monoclinic Na2 O1 S2 Ti1 (P2$_1$/c, monoclinic) by DFT-r2SCAN → heat of formation -1.94 eV atom⁻¹
orthorhombic Ba5 Bi2 Sn1 (Pnma, orthorhombic) by r2SCAN+rVV10 → EFG V$_{zz}$ (Sn) 8.34 ×10²¹ V/m², EFG asymmetry parameter η at the Sn site 0.89, EFG V$_{zz}$ (Bi) 11.3 ×10²¹ V/m², EFG asymmetry parameter η at the Bi site 0.99, Bi quadrupolar coupling magnitude 115 MHz, highest NQR transition frequency for Bi 17.5 MHz